Within r2SCAN, Al5 La1 Y4 (space group P4/mmm, No. 123) is found to have a field gradient Vzz (La) of -5.72 ×10²¹ V/m², a field gradient's asymmetry (La) of 0.00, a quadrupole coupling size (La) of 28.5 MHz and a highest NQR line (La) of 6.10 MHz.
Cu2 Ga1 Pd8 (space group C2/m, No. 12) was studied in r2SCAN, where its formation energy equals -0.22 eV/atom.
Within r2SCAN, NbPt4 (space group Imma) is found to have a mean Bader charge (Nb) of 1.75 e and a mean Bader charge (Pt) of -0.44 e.
Al4 Nb2 Y1 (space group I4/mmm, No. 139) was studied in r2SCAN, where its bulk modulus equals 120 GPa.
Within r2SCAN, Ba3 O9 Sc4 (space group R3̄, No. 148) is found to have an elastic constant (C11) of 248 GPa, an elastic constant (C12) of 84.8 GPa, an elastic constant (C13) of 60.2 GPa, an elastic constant (C33) of 279 GPa, an elastic constant (C44) of 44.1 GPa and an elastic constant (C14) of -6.9 GPa.
TiVCr (space group I4mm) was studied in r2SCAN, where its unscreened plasma energy of free electrons equals 3.98 eV, its least unscreened plasma energy over polarisations equals 2.80 eV, its lowest plasmon equals 9.63 eV, its sunlight absorbed by an opaque piece equals 44 %, its daylight through a 10 nm film equals 20 % and its width of hyperbolic range equals 0.00 eV.
Within r2SCAN+U, Fr₂CrCl₅·4H₂O (space group C2/c, No. 15) is found to have a sizes of spin moments (with spin-orbit coupling, Cr) of 2.47 μB and a net spin moment (with spin-orbit coupling) of 3.00 μB per formula unit.
C1 Nb10 Si6 (space group P3̄1m, No. 162) was studied in r2SCAN, where its computed band gap equals 0.00 eV.